Calculated properties

We ran rev-vdW-DF2 on rhombohedral CrCuNI in R3m (remark: not the ground state) and found that its lattice constant a is 3.426 Å, its lattice constant c is 20.74 Å, its density is 6.060 g/cm³, its mean distance to the nearest neighbour is 2.127 Å, its shortest distance from Cu to its first shell of neighbours is 1.916 Å and its longest distance from Cu to its first shell of neighbours is 1.916 Å. When a 2D form of LaCeTe₆ (biaxial strain ε_∥ = +1%) is calculated with DFT-r2SCAN, the largest spin moment on one atom is 0.875 μB. We ran GW (G0W0 from PBE) on half-Heusler PtTiGe in F4̄3m and found that its computed band gap is 1.28 eV. When cubic SnMnLa₂O₆ in Fm3̄m (external pressure of 10 GPa) is calculated with DFT-r2SCAN, the magnetic moment is 0.48 μB per atom. We ran DFT (LDA) on hexagonal Ta₅C₆ in P6₃/mcm (remark: doubtful: the average over energy may be far from the value at the Fermi level itself, and can even change the other way) and found that its density of states within about 0.4 eV of the Fermi level is 0.319 states/eV per atom. When CaMn2P2 in P-3m1 is calculated with DFT-PBEsol, the computed band gap is 0.00 eV. In the lab, YAlO3 (P63/mmc) shows a = 3.68, c = 10.52 Å ((1,0)-type). In the lab, YAlO3 (orthorhombic, Pnma) shows a density of 5.35 g/cm³ (single crystal, undoped). When hexagonal YAlO3 in P63/mmc is calculated with DFT-r2SCAN, the density is 4.633 g/cm³, the mean distance to the nearest neighbour is 1.930 Å, the lattice constant a is 3.451 Å, the lattice constant c is 11.39 Å and the shortest distance from Al to another atom is 1.802 Å. We ran DFT-PBEsol on monoclinic Zn₂As₂O₇ in C2/m (biaxial ε_∥ = -1%, (010) plane) and found that its computed smallest direct gap is 2.279 eV. When monoclinic ordered SnS₀.₅Se₁.₅ in Pm (under uniaxial strain of +0.8% in the [001] direction) is calculated with PBE+D3(BJ), the volume is 24.8 Å³ per atom. We ran TPSS on monoclinic Zr₃Hf₃CN₅ in Cm (under uniaxial strain of +3% in the [100] direction) and found that its volume is 12.2 Å³ per atom. We ran PBE+D3(BJ) on CuAu-ordered InGaP2 in P-4m2 and found that its volume is 22.9 Å³ per atom. When monoclinic Ta₂Y₅LaO₁₄ in C2/m is calculated with SevenNet-l3i5 (machine-learned potential), the formation energy is -3.39 eV per atom.